First-principles data

[r2SCAN+rVV10 on rescaled rev-vdW-DF2 geometries] Al substituting for one W atom at a depth of 3.1 Å in W(100) (remark: the same calculation in rev-vdW-DF2 missed its lab check on pure metals): substitution energy of Al for W relative to bulk Al and bulk W = -0.02 eV, energy of the impurity at this site relative to the same kind of site 4.6 Å deep (negative means more stable here) = -0.48 eV
[r2SCAN+rVV10] antipolar orthorhombic (Pbca) HfO2 doped with 6.25 cat.% La, charge-compensated by oxygen vacancies on 1.56% of the O sites, on a (111) polar-phase template at 0% epitaxial strain, in its own energetically favored orientation, one Hf30La2O63 quasirandom configuration (remark: not checked against measurements): energy relative to the polar orthorhombic Pca2_1 film = -11.5 meV per formula unit